Calculated properties

- CdRh2O4 [Fd-3m], at 600 K: r²SCAN lattice thermal conductivity 11 W/(m K), isotopically pure lattice thermal conductivity 12 W/(m K), lattice thermal conductivity in 100 nm grains 7.3 W/(m K), lattice thermal diffusivity 3.6 mm²/s, isochoric heat capacity 3.15 MJ/(m³ K), heat capacity weighted anharmonic linewidth percent of frequency 1.2